At the GFN1-xTB (tight binding) level, wurtzite AlP in P6_3mc, no. 186 ([11-20] axis strained uniaxially by +2%) shows a strain energy of 2.586 meV per atom and a σ (uniaxial, tension positive) of 1.877 GPa.